When UBiSb (space group P4/nmm) is calculated with r²SCAN+rVV10, the U 6d electron count per atom (filled states) is 2.6, the U 5f electron count per atom (filled states) is 3.0, the centre of gravity of the occupied U 5f states with respect to the Fermi energy is -0.69 eV, the Bi 6s electron count per atom (filled states) is 1.7, the centre of gravity of the occupied Bi 6s states with respect to the Fermi energy is -10.97 eV and the Bi 6p electron count per atom (filled states) is 3.1. We ran r2SCAN meta-GGA on IrPt$_{2}$Zn$_{5}$ (space group I4/mmm) and found that its bare plasma frequency ω$_{pl}$ is 6.54 eV, its square root of the mean-square Fermi velocity is 8.77 ×10⁵ m/s, its resistivity–mean free path product (ρλ) is 10.4 ×10⁻¹⁶ Ω m², its ω$_{p}$,min is 4.84 eV, its maximum plasma energy ħω_p is 7.25 eV and its best-axis ρλ is 8.27 ×10⁻¹⁶ Ω m². When MnNi2Au (space group P4/mmm) is calculated with r2SCAN meta-GGA, the average net Bader charge per Mn atom is 0.84 e, the average net Bader charge per Ni atom is 0.00 e and the average net Bader charge per Au atom is -0.84 e. We ran r2SCAN meta-GGA on La$_{2}$Pt$_{4}$GeSb$_{3}$ (space group P-4m2) and found that its V/N is 22.1 Å3/atom.